Computed values

[GFN1-xTB (tight binding)] SnPb3Se3Te (R3m, no. 160) (remark: without LO-TO splitting): ω_max(Γ) = 196 cm^-1
[GGA-PBEsol] Mg2In2IBr3Cl2 (Fmmm): bulk elastic modulus = 31 GPa
[r²SCAN] Mg6GaSn (Amm2, no. 38): near-Fermi-level density of states (DOS, window half-width ≈ 0.2 eV) = 0.310 states/eV per atom
[r²SCAN+rVV10] Hf6N2O (P-31m, no. 162), under 7.5 GPa pressure: cell volume per atom = 14.6 Å^3/atom
[HSE06] Ta2Si (I4/mcm, no. 140), +1.2% strain applied along the [100] axis: softest optical mode frequency at q = 0 (negative if unstable) = 110.6 cm^-1
[GGA-PBEsol] Hf2Mo2C3N (Pmmm, no. 47): volumetric mass density = 11.20 g/cm3, ⟨dNN⟩ = 2.173 Å, unit-cell parameter a = 3.198 Å, unit cell dimension b = 4.388 Å, c lattice constant = 6.327 Å, mean distance between the molybdenum site and the 6 closest atoms = 2.235 Å
[HSE06] CsLiSe (P4_2/mmc, no. 131): cell volume per atom = 38.8 Å^3/atom
[rMGGAC] Ba4PtP (P2/m): near-Fermi-level density of states (DOS, window half-width ≈ 0.2 eV) = 0.607 states/eV per atom
[GGA-PBEsol] Ca2YS3 (P-3m1, no. 164): C33 = 122.9 GPa, C44 = 62.67 GPa, ν_VRH = 0.228, longitudinal sound velocity vl (polycrystalline) = 6.378 km s⁻¹, polycrystalline shear wave velocity = 3.787 km s⁻¹, Debye temperature (elastic) = 449.4 K
[BEEF-vdW] GaB3N3As (R3m, no. 160): ΔHf = -0.16 eV per atom
[AM05] LiAgCl2 (P-4m2): electron band mass = 0.42 m0
[SG4] Rb2PoI6 (I4/m, no. 87) (remark: without LO-TO splitting): ω_max(Γ) = 140 cm^-1
[MACE-MPA-0 (machine-learned potential)] La3Y3Au4Zn2 (I4/mmm, no. 139): bulk elastic modulus = 64 GPa
[HSE06] NbNi (P4/mmm, no. 123), at the lattice parameters of VNi: softest optical mode frequency at q = 0 (negative if unstable) = 239.5 cm^-1
[HSE06] CsKHgSe2 (I-4m2, no. 119): calculated VBM–CBM gap = 0.95 eV
[optB88-vdW] TiVB4 (P6/mmm, no. 191), superlattice period 1 + 1: cell volume per atom = 8.2 Å^3/atom
[GGA-PBEsol] ordered AgIn0.25Ga0.75Sb (Pm, no. 6): ΔHf = 0.06 eV per atom
[GGA-PBEsol] ZrNbW2N2 (Amm2) (remark: without LO-TO splitting): ω_max(Γ) = 736 cm^-1
[HSE06] ordered Ga0.25Al0.75P0.75Sb0.25 (Cm, no. 8), -2% strain applied along the [010] axis: largest Al–ligand distance in the first coordination shell = 2.594 Å, mean lateral strain ε_lat = 0.464 %
[r²SCAN] Ta8NiSi3 (P422, no. 89): ΔHf = -0.55 eV per atom
[HSE06] B4N3As (P3m1, no. 156), +2.4% (0001) biaxial strain, out-of-plane dimension fixed: calculated VBM–CBM gap = 0.00 eV
[r²SCAN] Ba4GeS5 (I4), at 2 GPa: unit-cell parameter a = 9.751 Å, c lattice constant = 6.281 Å, volumetric mass density = 4.350 g/cm3, ⟨dNN⟩ = 2.884 Å, mean distance between the barium site and the 6 closest atoms = 3.138 Å
[SevenNet-0 (machine-learned potential)] NbNi4Ga (C2/m), +2% biaxial strain in the (010) plane: softest optical mode frequency at q = 0 (negative if unstable) = 87.90 cm^-1
[r²SCAN] Cu2InBSe4 (I-4, no. 82): cell volume per atom = 20.6 Å^3/atom